Simulation summary

Ba3O9Sc4 (space group R-3) by r²SCAN+D3(BJ) => orientationally averaged refractive index in the long-wavelength limit 2.081, birefringence n∥ − n⊥ relative to the optic axis 0.058
O8SiSn6 (space group F-43m), shear strain of +3.38% between the [110] and [001] directions by r²SCAN (remark: doubtful: the cells may differ in a second way, such as a distortion that only some of them made, so their differences needn't come from the stated change) => orientationally averaged refractive index in the long-wavelength limit 2.222